Computed values

ωB97X-D3(BJ) gives the TS of the protolysis Ta(CH$_{3}$O)Cl$_{4}$(g) + CH$_{3}$OH(g) → Ta(CH$_{3}$O)$_{2}$Cl$_{3}$(g) + HCl(g) (S = 0 pathway) a magnitude of the imaginary wavenumber of 387 1/cm and a Hirshfeld partial charge summed over the first reactant's atoms of -0.02 e.

ωB97X-D3(BJ) predicts that the transition state of the gas-phase abstraction Ga(C2H5)3 + CH3 → Ga(CH3CH)(C2H5)2 + CH4 (doublet path) has a magnitude of the imaginary wavenumber of 1564 1/cm, a Hirshfeld partial charge summed over the first reactant's atoms of 0.02 e and a total spin population on the atoms of the first reactant of 0.45.

ωB97X-D3(BJ) predicts that the TS of the protolysis BCl$_{2}$CH$_{3}$(g) + HCl(g) → BCl$_{3}$(g) + CH$_{4}$(g) (S = 0 pathway) has a magnitude of the imaginary wavenumber of 1092 1/cm, a r(B–H) for the extra bond linking the two reactants of 1.46 Å, an order of the additional boron-hydrogen bond between the two reacting species from Mayer analysis of 0.19 and a Hirshfeld partial charge summed over the first reactant's atoms of -0.04 e.

B3LYP-D4/C-PCM predicts that TS2 for In–O bond cleavage in InF$_{2}$(H$_{2}$O)-OIn(OH)$_{2}$(H$_{2}$O) (In$_{2}$O$_{3}$ cluster model) by aqueous HF$_{2}$⁻ (3 further explicit waters, etchant at 1 mol/L, a path on which the metal first binds the new group; at this point: In-F forms) has a magnitude of the imaginary wavenumber of 88 1/cm and an attack angle relative to the bond to the leaving group of 75 deg.

ωB97X-D3(BJ) gives the transition state of the gas-phase ligand exchange PtH2(CH3)Cp + BH3 → PtH3Cp + BH2CH3 (S = 0 pathway) a magnitude of the imaginary wavenumber of 286 1/cm, a r(Pt–B) for the extra bond linking the two reactants of 2.49 Å, an order of the additional platinum-boron bond between the two reacting species from Mayer analysis of 0.20 and a Hirshfeld partial charge summed over the first reactant's atoms of 0.18 e.

ωB97X-D3(BJ) gives the transition state of the gas-phase reaction Hf(N(CH3)2)3Cp + HOSiH2OSiH2OH → Hf(OSiH2OSiH2OH)(N(CH3)2)2Cp + HN(CH3)2 (singlet path; path: direct proton transfer from the second OH; second reactant: a molecular model of a pair of neighbouring silanols; surface modeled: silica) a magnitude of the imaginary wavenumber of 45 1/cm, a r(Hf–O) for the extra bond linking the two reactants of 3.01 Å, an order of the additional hafnium-oxygen bond between the two reacting species from Mayer analysis of 0.23 and a Hirshfeld partial charge summed over the first reactant's atoms of 0.22 e.

ωB97X-D3(BJ) predicts that the transition state of the gas-phase protolysis Mo((CH3)3CN)2Cl2 + N2H4 → Mo((CH3)3CN)2(NH2NH)Cl + HCl (singlet path, step 2 of 2) has a magnitude of the imaginary wavenumber of 301 1/cm and a Hirshfeld partial charge summed over the first reactant's atoms of -0.11 e.

ωB97X-D3(BJ) gives the transition state of the gas-phase ligand exchange Hf(N(CH3)2)3Cp + SiH2Cl2 → Hf(N(CH3)2)2CpCl + SiH2ClN(CH3)2 (S = 0 pathway) a magnitude of the imaginary wavenumber of 80 1/cm, a r(Hf–Si) for the extra bond linking the two reactants of 2.96 Å, an order of the additional hafnium-silicon bond between the two reacting species from Mayer analysis of 0.21, a r(Hf–H) for the extra bond linking the two reactants of 2.08 Å, an order of the additional hafnium-hydrogen bond between the two reacting species from Mayer analysis of 0.34 and a Hirshfeld partial charge summed over the first reactant's atoms of 0.15 e.

ωB97X-D3(BJ) predicts that the transition state of the gas-phase protolysis Ta(CH3O)5 + N2H4 → Ta(NH2NH)(CH3O)4 + CH3OH (singlet path) has a magnitude of the imaginary wavenumber of 646 1/cm and a Hirshfeld partial charge summed over the first reactant's atoms of 0.03 e.

ωB97X-D3(BJ) predicts that the transition state of the gas-phase abstraction Ru(cymene)(tmm) + CH3 → Ru(cyclo[C(CH(CH3)2)CHCHC(CH2)CHCH])(tmm) + CH4 (doublet path; cymene: p-cymene, tmm: trimethylenemethane) has a magnitude of the imaginary wavenumber of 1801 1/cm, a Hirshfeld partial charge summed over the first reactant's atoms of 0.00 e and a total spin population on the atoms of the first reactant of 0.49.

ωB97X-D3(BJ) gives the gas-phase IrH(PF$_{3}$)$_{4}$ + NH$_{2}$ → Ir(PF$_{3}$)$_{4}$ + NH$_{3}$ abstraction transition state (on the S = 1/2 spin surface) a magnitude of the imaginary wavenumber of 200 1/cm, a Hirshfeld partial charge summed over the first reactant's atoms of 0.00 e and a total spin population on the atoms of the first reactant of 0.18.

ωB97X-D3(BJ) predicts that the transition state of the gas-phase abstraction Cu(P(CH3)3)(acac) + H → Cu(P(CH2)(CH3)2)(acac) + H2 (doublet path; acac: acetylacetonate) has a magnitude of the imaginary wavenumber of 1506 1/cm, a Hirshfeld partial charge summed over the first reactant's atoms of 0.03 e and a total spin population on the atoms of the first reactant of 0.60.